DFT results

When Bi2Sb2Te3Se3 [R3m] (temperature: 600, bands: hse06, doping: 19) is calculated with Boltzmann transport at a constant relaxation time (r²SCAN's bands fitted to HSE06's, with spin-orbit coupling), the CRTA Seebeck coefficient α at 600 K for 10¹⁹ cm⁻³ electron doping is -64 uV/K, the m*_cond (10¹⁹ electrons/cm³, 600 K) is 0.34 m₀, the Nv*K* (n-type, 10¹⁹ cm⁻³, 600 K) is 1.0, the peak thermoelectric power factor (PF) for electrons at 600 K with a constant relaxation time of 10 fs is 4.4 μW/(cm K²), the best-axis power factor S²σ at optimal electron doping at 600 K for a relaxation time of 10 fs is 19.1 μW/(cm K²) and the ratio of the maximum n-type power factor along the best axis to the worst-axis power factor at the same carrier concentration and 600 K is 1.0.
When Li₅Ni₂(PO₄)₃ [No. 2] is calculated with r²SCAN+U (remark: without scattering by spins), the lattice thermal conductivity along the a axis at 300 K from the Boltzmann transport equation with r2SCAN+U is 1.69 W m⁻¹ K⁻¹, the lattice thermal conductivity along the b axis at 300 K (BTE, r2SCAN+U) is 1.76 W m⁻¹ K⁻¹, the r²SCAN+U Boltzmann transport lattice thermal conductivity κ_lat along [001] at 300 K is 1.96 W m⁻¹ K⁻¹, the phonon thermal conductivity κph in the direction where it is highest, from the Boltzmann equation with r2SCAN+U at 300 K is 1.98 W m⁻¹ K⁻¹ and the κl,avg (300 K, isotopically pure, BTE, r²SCAN+U) is 1.74 W m⁻¹ K⁻¹.
When In2BiSb [I-42d] is calculated with r²SCAN+rVV10, the visible light transmittance of a film 10 nm thick is 36 %, the negative of the ratio of the real to the imaginary part of the permittivity at 633 nm is 0.00, the reflectance R at λ = 633 nm is 43 %, the ΔR between polarizations at 633 nm is 1 points and the color coordinate difference a* − b* is 2.0.
We ran the Boltzmann equation for a metal (on r²SCAN's electron-phonon coupling, with PBEsol's spin-orbit correction) on Ac₂PtSe [No. 166] and found that its r2SCAN electron mean free path at 300 K, including any spin-orbit correction is 12.6 nm, its intrinsic (phonon-limited) resistivity ρ at 300 K is 53.74 μΩ·cm, its electrical resistivity of a square nanowire 8 nm wide at 300 K (r2SCAN, with any SOC correction) is 87.8 μΩ·cm, its Drude relaxation time at 300 K (r2SCAN, with any spin-orbit correction) is 29.8 fs, its resistivity along the most resistive direction divided by that along the least resistive (r²SCAN, any spin-orbit correction included) is 4.14 and its phonon-limited resistivity at 300 K along the most conductive direction (r2SCAN, with any spin-orbit correction) is 40.15 μΩ·cm.
When Er₂Rh₃Si [No. 166] is calculated with GGA-PBEsol (remark: 4f levels left out), the computed bandgap energy is 0.00 eV.
We ran r²SCAN on Pb₂HfZrO₆ [No. 146] and found that its magnetic moment per atom is 0.00 μ_B/atom.
When Tl₆TeO₆ [No. 148] is calculated with r²SCAN+U, the rigidity modulus is 11 GPa and the modulus of elasticity is 30 GPa.
When Bi2(SO4)3 [C2/c] is calculated with HSE, the bulk modulus calculated with the HSE06 hybrid functional is 17 GPa, the modulus of rigidity from HSE06 is 20 GPa and the Young's modulus calculated with HSE06 is 44 GPa.